According to LAK on r2SCAN+rVV10 geometries, 2H-phase WSe2 (P63/mmc) with 4.17% Re-for-W substitution (dopant concentration 6.7×10²⁰ cm⁻³) (bulk layered crystal, periodic array of neutral dopants, at the undoped r2SCAN+rVV10 lattice, site symmetry mm2, no spin-orbit coupling) (remark: not checked against measurements; another form is close in energy, and other methods may prefer it) has a calculated mean energy of the majority-spin Re d level in the gap (above the valence band edge) of 0.75 eV, a calculated bottom of the majority-spin Re d level in the gap (above the valence band edge) of 0.55 eV, a calculated top of the majority-spin Re d level in the gap (above the valence band edge) of 0.840 eV, a filling of the majority-spin Re d level in the gap of 100 % and a share on Re of the majority-spin Re d level in the gap of 31 %.